At the PBEsol level, random substitution of copper by platinum in copper dialuminide (CuAl$_{2}$) [I4/mcm] (2.9 per 100 lattice sites, or 9% of the Cu sites) shows a typical Pt–Pt nearest-neighbor distance of 4.73 Å, a typical interatomic distance from platinum to the closest copper atom of 2.51 Å, a typical interatomic distance from platinum to the closest aluminum atom of 2.57 Å, a typical Cu–Cu nearest-neighbor distance of 2.42 Å, a typical interatomic distance from copper to the closest aluminum atom of 2.54 Å and a typical Al–Al nearest-neighbor distance of 2.70 Å.